Formula & Space group & System & Functional & Remark & Result \\
\hline
Co7PdNi2 & P3m1 & - & r²SCAN & - & density of electronic states g(E) within roughly 0.4 eV on either side of the Fermi level 0.761 states/eV per atom; spin polarization P close to the Fermi level -64.36 %; maximum site-projected spin moment 1.992 Bohr magnetons \\
PdTiMg & P4/nmm & neutral vacant titanium site (Va$_{Ti}$), 54-atom supercell, referenced to the pure elements & r²SCAN & doubtful & E$_{f}$ 3.5 eV \\
La$_{4}$PSb$_{3}$ & Cmmm & - & LDA & - & density of electronic states g(E) within roughly 0.4 eV on either side of the Fermi level 0.208 states/eV per atom \\
Ti3TaRu4 & P4/mmm & neutral Ta-on-Ru antisite (8-fold site), 32-atom cell, from the pure elements & r²SCAN & - & E$_{f}$ 1.7 eV \\
InYNa$_{2}$I$_{6}$ & R3 & sodium-site manganese (Mn$_{Na}$) (site 2 of 2), 1 in every 6 substituted & r²SCAN+rVV10 & - & total magnetic moment per cell 4 Bohr magnetons; maximum site-projected spin moment 4.171 Bohr magnetons \\
SrPb2Ti3O9 & Pm & Zr substituting for Ti (site 2 of 3), 1 in 6 & r²SCAN+SOC & doubtful: the cell isn't fully relaxed & substitutional energy -0.7 eV \\
VTi$_{2}$O$_{6}$(100) & Pnnm & d$_{slab}$ = 9.3 Å & HSE12s & doubtful: the run may have ended in a false, metastable or unconverged electronic or spin state & maximum site-projected spin moment 1.582 Bohr magnetons \\
Cd$_{3}$MgSSe$_{3}$(010) & Cm & d$_{slab}$ = 6.4 Å & r²SCAN & - & surface formation energy 0.4 J m⁻² \\